CoPt₄ (space group #139) was studied in r²SCAN, where its average QTAIM atomic volume of Co equals 9.7 Å3 and its average QTAIM atomic volume of Pt equals 15.7 Å3.

SrPdPtSn2 (space group P4/nmm) was studied in r²SCAN, where its average QTAIM atomic volume of Sr equals 19.4 Å3, its average QTAIM atomic volume of Pd equals 25.0 Å3, its average QTAIM atomic volume of Pt equals 25.7 Å3 and its average QTAIM atomic volume of Sn equals 23.1 Å3.

Within r²SCAN, FePS (space group Pmn21) is found to have an average QTAIM atomic volume of Fe of 9.4 Å3, an average QTAIM atomic volume of P of 14.6 Å3 and an average QTAIM atomic volume of S of 16.2 Å3.

Mg₂S₈VY₃ (space group #166) was studied in r²SCAN, where its average QTAIM atomic volume of Y equals 14.1 Å3, its average QTAIM atomic volume of Mg equals 6.8 Å3, its average QTAIM atomic volume of V equals 10.5 Å3 and its average QTAIM atomic volume of S equals 32.5 Å3.

La₂Pd₄SbSn₃ (space group #115) was studied in r²SCAN, where its average QTAIM atomic volume of La equals 23.7 Å3, its average QTAIM atomic volume of Pd equals 22.3 Å3, its average QTAIM atomic volume of Sn equals 22.6 Å3 and its average QTAIM atomic volume of Sb equals 24.5 Å3.

C₁₂H₉AuCl₃N₃ (space group #2) was studied in r²SCAN+rVV10, where its average QTAIM atomic volume of Au equals 19.3 Å3, its average QTAIM atomic volume of C equals 10.2 Å3, its average QTAIM atomic volume of N equals 12.1 Å3, its average QTAIM atomic volume of H equals 6.2 Å3 and its average QTAIM atomic volume of Cl equals 31.0 Å3.

Within r²SCAN, Ag₅Ge₂O₆ (space group #162) is found to have an average QTAIM atomic volume of Ag of 15.9 Å3, an average QTAIM atomic volume of Ge of 6.8 Å3 and an average QTAIM atomic volume of O of 11.5 Å3.

Within r²SCAN+U, AsNiO₆Zn₂ (space group #15) is found to have an average QTAIM atomic volume of Zn of 10.1 Å3, an average QTAIM atomic volume of Ni of 7.6 Å3, an average QTAIM atomic volume of As of 5.9 Å3 and an average QTAIM atomic volume of O of 11.5 Å3.